Calculated properties

Within r²SCAN, the (110) surface of MnCu2Ga (Fm-3m) (8.3 Å film) (remark: doubtful: it includes the strain energy of another functional's geometry) is found to have a surface energy σ of 1.32 J/m^2.
The (11-20) facet of rhombohedral BaMgAuAg (R3m) (4.7-Å-thick slab) was studied in DFT-LDA (remark: doubtful: it includes the strain energy of another functional's geometry), where its surface energy σ equals 0.93 J/m^2.
The (100) facet of tetragonal TiNb3C2N2 (I4/mmm) (4.4-Å-thick slab) was studied in PET-OMat-S (machine-learned potential), where its surface energy σ equals 1.18 J/m^2.
The (110) facet of tetragonal SrCa4Mg (P4/mmm) (8.5-Å-thick slab) was studied in GGA-PBEsol, where its surface energy σ equals 0.51 J/m^2.
Within GGA-PBEsol, the (111) facet of cubic La6CSb2 (Fm-3m) (11.5-Å-thick slab) is found to have a surface energy σ of 0.69 J/m^2.
The (100) facet of tetragonal Ti3Ge2 (P4/mbm) (6.7-Å-thick slab) was studied in MACE-MPA-0 (machine-learned potential), where its surface energy σ equals 2.14 J/m^2.
Within r²SCAN, the (001) facet of orthorhombic YNi2Zn (Pmma) (19.6-Å-thick slab) is found to have a surface energy σ of 0.98 J/m^2.
Within r²SCAN, the (010) facet of orthorhombic Y6Zn5Al (Cmmm) (22.5-Å-thick slab) is found to have a surface energy σ of 1.15 J/m^2.
Within vdW-DF, the (110) facet of cubic IrCo2Ga (F-43m) (8.2-Å-thick slab) (remark: doubtful: it includes the strain energy of another functional's geometry) is found to have a surface energy σ of 1.58 J/m^2.
The (010) facet of monoclinic ordered In0.6Ga0.4As0.8Sb0.2 (Cm) (8.5-Å-thick slab) was studied in vdW-DF3-opt2 (remark: doubtful: it includes the strain energy of another functional's geometry), where its surface energy σ equals 0.58 J/m^2.
Within PET-OMAD-S (machine-learned potential), the (110) facet of cubic CuZnAs (F-43m) (10.1-Å-thick slab) is found to have a surface energy σ of 0.88 J/m^2.
Within r²SCAN, the (001) facet of monoclinic La2PdIn2 (C2/m) (11.3-Å-thick slab) is found to have a surface energy σ of 0.80 J/m^2.
The (110) facet of tetragonal Ru4PdSi5 (P4/mmm) (4.1-Å-thick slab) was studied in HISS (remark: doubtful: it includes the strain energy of another functional's geometry), where its surface energy σ equals 1.75 J/m^2.
Within vdW-DF2, the (001) surface of TiGe (Cmcm) (9.2 Å film) (remark: doubtful: it includes the strain energy of another functional's geometry) is found to have a surface energy σ of 0.94 J/m^2.
The (10-10) surface of Y3IrNi2Al3 (P-62m) (18.1 Å film) was studied in r2SCAN+rVV10, where its surface energy σ equals 1.76 J/m^2.
The (010) facet of monoclinic Cs2In2As2O (C2/m) (10.8-Å-thick slab) was studied in SevenNet-l3i5+D3(BJ) (machine-learned potential), where its surface energy σ equals 0.46 J/m^2.
Within HSE, the (001) surface of Ta2Sn (I4/mmm) (9.0 Å film) (remark: doubtful: it includes the strain energy of another functional's geometry) is found to have a surface energy σ of 3.69 J/m^2.
The (010) facet of orthorhombic Y2NiGe6 (Amm2) (5.9-Å-thick slab) was studied in PET-OMat-S (machine-learned potential), where its surface energy σ equals 0.99 J/m^2.
The (100) facet of tetragonal PtNi3 (I4/mmm) (7.2-Å-thick slab) was studied in EAM (force field), where its surface energy σ equals 2.29 J/m^2.
The (101) surface of Ca4PtAu (P4/mmm) (4.0 Å film) was studied in r²SCAN, where its surface energy σ equals 0.55 J/m^2.
Within r²SCAN, the (0001) facet of trigonal Ni3Cu2Al (P-3m1) (18.5-Å-thick slab) is found to have a surface energy σ of 2.13 J/m^2.
The (010) surface of K2CaSn2S4 (C2/m) (6.0 Å film) was studied in r²SCAN, where its surface energy σ equals 0.39 J/m^2.
Within r²SCAN, the (110) facet of tetragonal ordered YIn0.2Al0.8 (P4/mmm) (10.1-Å-thick slab) is found to have a surface energy σ of 1.08 J/m^2.
Within WC, the (110) facet of tetragonal PtNi2CuAl2 (P4mm) (4.1-Å-thick slab) (remark: doubtful: it includes the strain energy of another functional's geometry) is found to have a surface energy σ of 1.90 J/m^2.